First-principles data

| formula | symmetry | theory | remark | result |
|---|---|---|---|---|
| CoNi(111) surface | Fd-3m, no. 227 | r²SCAN | - | surface energy 2.22 J/m² |
| Ti3RhC2 | P63/mmc, no. 194 | LDA | - | formation energy -0.86 eV per atom |
| Na3BS3 | C2/c | diffusion Monte Carlo on cohesion (with LDA's fixed nodes, against r²SCAN+rVV10) | - | correction by diffusion Monte Carlo to the cohesive energy -0.11 eV per atom |
| As2Se2S(100) surface | C2/m, no. 12 | r²SCAN+rVV10 | - | ionization potential 5.40 eV |
| Zr6Pd7Al16(111) surface | Fm-3m, no. 225 | r²SCAN | - | surface energy 1.71 J/m² |
| KAuF4 | I4/mcm, no. 140 | r²SCAN | - | bulk modulus 28 GPa |
| Ca(SH)2(101) surface | Pnnm, no. 58 | r²SCAN | - | surface energy 0.33 J/m² |
| Au7Tl2(10-11) surface | R-3m, no. 166 | r²SCAN | perhaps lowered by a distortion | surface energy 0.61 J/m² |